First-principles data

Calculations on triclinic C10H10Cl2N2 [P-1, No. 2] with r2SCAN+rVV10 yield an electrons per atom (filled shells, Cl 3p) of 5.1 and a band centre from the valence band top (filled shells, Cl 3p) of -3.26 eV.
With r2SCAN+U, we obtain for monoclinic Rb2CrPu3O12 [C2/m, No. 12] an electrons per atom (filled shells, Pu 5f) of 4.7, a band centre from the valence band top (filled shells, Pu 5f) of -2.19 eV, an electrons per atom (filled shells, O 2p) of 4.5 and a band centre from the valence band top (filled shells, O 2p) of -2.88 eV.
Calculations on LaY2Al [Amm2] with r2SCAN meta-GGA yield an electrons per atom (filled shells, Al 3p) of 2.3 and a band centre from the Fermi level (filled shells, Al 3p) of -1.61 eV.
Calculations on Y12Ni5In [Immm] with r2SCAN meta-GGA yield an electrons per atom (filled shells, In 5p) of 2.7 and a band centre from the Fermi level (filled shells, In 5p) of -1.53 eV.
With r2SCAN meta-GGA, we obtain for tetragonal MoCo3Ga2 [P4/mmm, No. 123] an electrons per atom (filled shells, Ga 4p) of 2.5 and a band centre from the Fermi level (filled shells, Ga 4p) of -4.71 eV.
Calculations on SrIrSb [C2/m] with r2SCAN+rVV10 yield an electrons per atom (filled shells, Ir 5d) of 8.4, a band centre from the Fermi level (filled shells, Ir 5d) of -2.43 eV, an electrons per atom (filled shells, Sb 5s) of 1.7, a band centre from the Fermi level (filled shells, Sb 5s) of -9.84 eV, an electrons per atom (filled shells, Sb 5p) of 3.8 and a band centre from the Fermi level (filled shells, Sb 5p) of -3.33 eV.
With r2SCAN+U, we obtain for trigonal TlCrPuO6 [P-31c, No. 163] an electrons per atom (filled shells, Tl 6s) of 0.8, a band centre from the valence band top (filled shells, Tl 6s) of -6.24 eV, an electrons per atom (filled shells, Tl 6p) of 0.6, a band centre from the valence band top (filled shells, Tl 6p) of -4.26 eV, an electrons per atom (filled shells, Cr 3d) of 4.1 and a band centre from the valence band top (filled shells, Cr 3d) of -2.52 eV.
With r2SCAN meta-GGA, we obtain for tetragonal Sc9HfAl2 [P4/mmm, No. 123] an electrons per atom (filled shells, Sc 3d) of 1.9, a band centre from the Fermi level (filled shells, Sc 3d) of -0.99 eV, an electrons per atom (filled shells, Hf 5d) of 3.2, a band centre from the Fermi level (filled shells, Hf 5d) of -0.90 eV, an electrons per atom (filled shells, Al 3p) of 2.8 and a band centre from the Fermi level (filled shells, Al 3p) of -1.80 eV.
With r2SCAN+rVV10, we obtain for orthorhombic Sr2InTeS5 [Cmc21, No. 36] an electrons per atom (filled shells, In 5s) of 1.0, a band centre from the Fermi level (filled shells, In 5s) of -7.44 eV, an electrons per atom (filled shells, In 5p) of 1.6, an electrons per atom (filled shells, Te 5s) of 1.9, a band centre from the Fermi level (filled shells, Te 5s) of -12.00 eV and an electrons per atom (filled shells, Te 5p) of 3.3.
Calculations on orthorhombic Y4Pd3Ga [Pmm2, No. 25] with r2SCAN meta-GGA yield an electrons per atom (filled shells, Y 4d) of 1.9, a band centre from the Fermi level (filled shells, Y 4d) of -2.13 eV, an electrons per atom (filled shells, Pd 4d) of 9.3, a band centre from the Fermi level (filled shells, Pd 4d) of -3.47 eV, an electrons per atom (filled shells, Ga 4s) of 1.2 and a band centre from the Fermi level (filled shells, Ga 4s) of -6.36 eV.
With r2SCAN+rVV10, we obtain for monoclinic CsYGeSe3 [P21/m, No. 11] an electrons per atom (filled shells, Se 4p) of 4.7 and a band centre from the valence band top (filled shells, Se 4p) of -2.13 eV.
Calculations on trigonal RhSCl [P3m1, No. 156] with r2SCAN+rVV10 yield an electrons per atom (filled shells, Rh 4d) of 7.8, a band centre from the valence band top (filled shells, Rh 4d) of -2.58 eV, an electrons per atom (filled shells, S 3p) of 4.2, a band centre from the valence band top (filled shells, S 3p) of -3.75 eV, an electrons per atom (filled shells, Cl 3p) of 5.4 and a band centre from the valence band top (filled shells, Cl 3p) of -3.85 eV.
Calculations on orthorhombic Mg3InSn2 [Cmmm, No. 65] with r2SCAN meta-GGA yield an electrons per atom (filled shells, Sn 5p) of 3.3 and a band centre from the Fermi level (filled shells, Sn 5p) of -3.01 eV.
With r2SCAN meta-GGA, we obtain for tetragonal Sc2Co4GaGe3 [P-4m2, No. 115] an electrons per atom (filled shells, Ga 4p) of 2.4, a band centre from the Fermi level (filled shells, Ga 4p) of -4.02 eV, an electrons per atom (filled shells, Ge 4s) of 1.4, a band centre from the Fermi level (filled shells, Ge 4s) of -9.35 eV, an electrons per atom (filled shells, Ge 4p) of 3.1 and a band centre from the Fermi level (filled shells, Ge 4p) of -3.69 eV.
With r2SCAN meta-GGA, we obtain for rhombohedral Au3InSn3 [R-3, No. 148] an electrons per atom (filled shells, Au 5d) of 9.6, a band centre from the Fermi level (filled shells, Au 5d) of -5.09 eV, an electrons per atom (filled shells, In 5s) of 1.4, a band centre from the Fermi level (filled shells, In 5s) of -5.36 eV, an electrons per atom (filled shells, In 5p) of 2.0 and a band centre from the Fermi level (filled shells, In 5p) of -4.09 eV.
With r2SCAN meta-GGA, we obtain for orthorhombic Sr2Ga2Ge3 [Cmcm, No. 63] an electrons per atom (filled shells, Ga 4s) of 1.3, a band centre from the Fermi level (filled shells, Ga 4s) of -5.90 eV, an electrons per atom (filled shells, Ga 4p) of 2.0, a band centre from the Fermi level (filled shells, Ga 4p) of -3.89 eV, an electrons per atom (filled shells, Ge 4s) of 1.5 and a band centre from the Fermi level (filled shells, Ge 4s) of -8.51 eV.
Calculations on hexagonal Nb3AsS3 [P63/m, No. 176] with r2SCAN meta-GGA yield an electrons per atom (filled shells, Nb 4d) of 4.2, a band centre from the Fermi level (filled shells, Nb 4d) of -2.99 eV, an electrons per atom (filled shells, As 4s) of 1.5, a band centre from the Fermi level (filled shells, As 4s) of -11.75 eV, an electrons per atom (filled shells, As 4p) of 3.6 and a band centre from the Fermi level (filled shells, As 4p) of -3.72 eV.
With r2SCAN meta-GGA, we obtain for tetragonal Ti2NbCu2Zn5 [P4/mbm, No. 127] an electrons per atom (filled shells, Zn 3d) of 9.9 and a band centre from the Fermi level (filled shells, Zn 3d) of -7.55 eV.
Calculations on triclinic C13H8Br2ClNO [P-1, No. 2] with r2SCAN+rVV10 yield an electrons per atom (filled shells, N 2p) of 3.5, a band centre from the valence band top (filled shells, N 2p) of -4.30 eV, an electrons per atom (filled shells, Br 4p) of 5.0, a band centre from the valence band top (filled shells, Br 4p) of -2.55 eV, an electrons per atom (filled shells, Cl 3p) of 5.1 and a band centre from the valence band top (filled shells, Cl 3p) of -3.55 eV.
Calculations on orthorhombic BaSrAgGe3 [Fmmm, No. 69] with r2SCAN meta-GGA yield an electrons per atom (filled shells, Ge 4p) of 3.4 and a band centre from the Fermi level (filled shells, Ge 4p) of -2.60 eV.
With r2SCAN meta-GGA, we obtain for Sc5Cu2Bi [I4/mcm] an electrons per atom (filled shells, Bi 6p) of 4.0 and a band centre from the Fermi level (filled shells, Bi 6p) of -3.23 eV.
With r2SCAN+rVV10, we obtain for CsLiO [Cmce] an electrons per atom (filled shells, Cs 5p) of 5.9, a band centre from the valence band top (filled shells, Cs 5p) of -8.28 eV, an electrons per atom (filled shells, O 2p) of 5.5 and a band centre from the valence band top (filled shells, O 2p) of -0.59 eV.
With r2SCAN+rVV10, we obtain for tetragonal Rb2OsO2Cl4 [I4/mmm, No. 139] an electrons per atom (filled shells, Cl 3p) of 5.5 and a band centre from the valence band top (filled shells, Cl 3p) of -2.40 eV.
With r2SCAN+rVV10, we obtain for triclinic BaAu2SnSe3S [P1, No. 1] an electrons per atom (filled shells, Ba 5p) of 6.0, a band centre from the valence band top (filled shells, Ba 5p) of -13.52 eV, an electrons per atom (filled shells, Au 5d) of 9.6, a band centre from the valence band top (filled shells, Au 5d) of -3.54 eV, an electrons per atom (filled shells, Sn 5s) of 1.3 and a band centre from the valence band top (filled shells, Sn 5s) of -8.82 eV.
With r2SCAN+rVV10, we obtain for monoclinic C7H12O10SZn [Cc, No. 9] an electrons per atom (filled shells, O 2p) of 4.9, a band centre from the valence band top (filled shells, O 2p) of -4.22 eV, an electrons per atom (filled shells, S 3p) of 1.5 and a band centre from the valence band top (filled shells, S 3p) of -7.23 eV.
Calculations on SrCa2Pt9 [R-3m] with r2SCAN meta-GGA yield an electrons per atom (filled shells, Pt 5d) of 9.1 and a band centre from the Fermi level (filled shells, Pt 5d) of -3.24 eV.
With r2SCAN meta-GGA, we obtain for orthorhombic SrSbO2Br [Cmcm, No. 63] an electrons per atom (filled shells, Br 4p) of 5.7 and a band centre from the valence band top (filled shells, Br 4p) of -2.39 eV.
With r2SCAN meta-GGA, we obtain for monoclinic K5NpO6 [C2/m, No. 12] an electrons per atom (filled shells, O 2p) of 4.8 and a band centre from the valence band top (filled shells, O 2p) of -1.37 eV.
Calculations on rhombohedral InAlO3 [R-3, No. 148] with r2SCAN meta-GGA yield an electrons per atom (filled shells, In 5s) of 0.5, a band centre from the valence band top (filled shells, In 5s) of -4.70 eV, an electrons per atom (filled shells, In 5p) of 0.7, a band centre from the valence band top (filled shells, In 5p) of -3.10 eV, an electrons per atom (filled shells, Al 3p) of 0.7 and a band centre from the valence band top (filled shells, Al 3p) of -3.17 eV.
With r2SCAN meta-GGA, we obtain for trigonal RaCaOsO6 [P312, No. 149] an electrons per atom (filled shells, Os 5d) of 4.6, a band centre from the valence band top (filled shells, Os 5d) of -5.39 eV, an electrons per atom (filled shells, O 2p) of 4.9 and a band centre from the valence band top (filled shells, O 2p) of -1.97 eV.
Calculations on tetragonal Ba2Pt4Sn3As [P-4m2, No. 115] with r2SCAN meta-GGA yield an electrons per atom (filled shells, Ba 5p) of 6.0, a band centre from the Fermi level (filled shells, Ba 5p) of -13.45 eV, an electrons per atom (filled shells, Pt 5d) of 9.1, a band centre from the Fermi level (filled shells, Pt 5d) of -3.30 eV, an electrons per atom (filled shells, Sn 5s) of 1.6 and a band centre from the Fermi level (filled shells, Sn 5s) of -7.61 eV.
Calculations on rhombohedral Ba8Au3 [R-3, No. 148] with r2SCAN meta-GGA yield an electrons per atom (filled shells, Ba 5p) of 6.0, a band centre from the Fermi level (filled shells, Ba 5p) of -14.65 eV, an electrons per atom (filled shells, Au 5d) of 9.8 and a band centre from the Fermi level (filled shells, Au 5d) of -4.74 eV.